Within r2SCAN+rVV10, polar orthorhombic ZrO$_{2}$ (space group Pca2_1) with 6.25% of the cations replaced by Lu and 6.25% by Ta (stress-free, one Zr$_{28}$Lu$_{2}$Ta$_{2}$O$_{64}$ SQS, most favourable unconstrained ferroelectric reversal path identified in a cell of 32 f.u.) (remark: not checked against measurements; its saddle is one of uniform reversal) is found to have a ferroelectric switching energy barrier of 36.8 meV per formula unit.
gaseous RhMe(CO)4 (name: tetracarbonyl(methyl)rhodium) was studied in r2SCAN-D4//ωB97X-D3(BJ) (remark: not checked against measurements; the ion is at best metastable), where its EA_adiab equals 0.92 eV and its anion VDE equals 1.78 eV.
the aluminum vacancy on the aluminum/copper-terminated (20$\bar{1}$) face of CuAl in the C2/m structure (ideal cut, cell with β = 125°) was studied in r²SCAN (remark: not checked against measurements; a lower form of the defect may exist; another, rearranged cut of this plane is lower; this ideal face wouldn't be stable in equilibrium), where its Vineyard frequency prefactor, hop along [0$\bar{1}$0] equals 41 THz and its unstable-mode frequency at the saddle point, [0$\bar{1}$0] hop (magnitude) equals 2.7 THz.
the gas-phase reaction e + TaCl$_{4}$(NSi$_{2}$H$_{6}$) → NSi$_{2}$H$_{6}$⁺ + TaCl$_{4}$⁻ + e (ion-pair formation, rearranged cation) was studied in B2GP-PLYP-D3(BJ)//ωB97X-D3(BJ) (remark: not checked against measurements; a ground state's spin is unsure), where its thermodynamic threshold energy at 0 K equals 8.18 eV.
Within r²SCAN, an O atom (bonded to 3 Ga; 3.96 Å from the defect) at interstitial H (charge +1; as a hydroxyl; nearest metals In at 2.7 Å, Ga at 2.9 Å, In at 2.9 Å, Ga at 3.2 Å and Ga at 3.3 Å) in amorphous In-Ga-Zn oxide (In:Ga:Zn = 1:2:1) (remark: such values missed their lab check; a learned potential made the glass; includes a lasting rearrangement of the glass) is found to have a ¹⁷O QCC (C_Q) of 5.11 MHz and an electric field gradient asymmetry parameter of 0.71.
SiMe3F adsorbed on fluorinated α-Al2O3(0001), with 15.3 bridging F per nm² (molecular adsorbate, areal density 0.73 nm⁻²) was studied in r2SCAN+rVV10, where its net Bader charge of the adsorbate equals 0.01 e and its adsorption-induced vacuum level shift equals -0.35 eV.
Within HSE06 on r2SCAN geometries, a Ga atom (bonded to 4 O; 3.66 Å from the defect) at an O vacancy holding one H (charge +1; as H on metal; the missing O was bonded to 1 In, 1 Ga and 2 Zn; nearest metals Zn at 1.7 Å, Zn at 1.9 Å, Ga at 2.2 Å, In at 2.5 Å and Zn at 3.1 Å) in amorphous InGaZnO4 of low density (4.75 g/cm³) (remark: such values missed their lab check; a learned potential made the glass; the sign means little, as η is near 1) is found to have a ⁷¹Ga QCC (C_Q) of -29.4 MHz.
CH3Br adsorbed on Si-terminated hexagonal MoSi2(10-11) was studied in rev-vdW-DF2, where its longest C–H bond in the adsorbed species equals 1.10 Å and its C-Br bond length of the adsorbed species equals 1.96 Å.
Within scalar-relativistic PBE0, an isolated Cs⁰–La⁰ atom pair (lowest state identified, atoms colliding head-on, vs. initial relative kinetic energy) (remark: not checked against measurements) is found to have an internuclear separation at closest approach for E = 1 eV of 2.575 Å, an internuclear separation at closest approach for E = 3 eV of 2.353 Å, an internuclear separation at closest approach for E = 10 eV of 2.049 Å, an internuclear separation at closest approach for E = 30 eV of 1.730 Å, an internuclear separation at closest approach for E = 100 eV of 1.369 Å and an internuclear separation at closest approach for E = 300 eV of 1.039 Å.
the aqueous cleavage of the Si-Ge bond of SiH(GeH3)F-GeH3 (a cluster model of SiGe) by water (3 further explicit waters, in pure water, associative path) was studied in PBE0-D3(BJ)/SMD//B3LYP-D4 (remark: this method missed its lab check), where its free energy of the pre-reaction complex with respect to the isolated reactants at 25 °C equals 23.7 kJ mol⁻¹, its Gibbs free energy of the first intermediate (adduct) relative to the separated reactants at 25 °C equals 64.9 kJ mol⁻¹, its ΔG$_{TS2}$ relative to the free reactants (Si-Ge breaking, T = 25 °C) equals 72.9 kJ mol⁻¹, its Gibbs free energy of the second intermediate (bond cleaved, new group on the central atom) relative to the separated reactants at 25 °C equals 65.3 kJ mol⁻¹ and its Gibbs free energy of the product complex relative to the separated reactants at 25 °C equals -58.3 kJ mol⁻¹.
TiO$_{2}$ in the rutile structure with Gd on 2 of the Ti sites and 1 O site left vacant in 16 formula units (lowest-energy arrangement identified, zero stress, space group P1, ideal rutile cell setting with a ≤ b) was studied in LDA (remark: not checked against measurements; the rutile cell is partly reconstructed; the rutile cell can't hold a distortion that may lower it; the cell is polar, so this may be a frozen ferroelectric's response; undoped rutile TiO2 comes out much too soft; includes local shifts around the defects), where its polarization P from ionic displacements and formal charges equals 10.6 μC/cm2.
Within RPBE//rev-vdW-DF2, molecularly adsorbed H(acac) on Ru(10$\bar{1}$5) (Hacac: acetylacetone (enol)) (remark: the same calculation in rev-vdW-DF2 missed its lab check on binding energies) is found to have an adsorption free energy in the harmonic approximation at 200 °C and 10 Pa of 0.62 eV, an adsorption free energy in the harmonic approximation at 300 °C and 10 Pa of 0.92 eV and an adsorption free energy in the harmonic approximation at 400 °C and 10 Pa of 1.20 eV.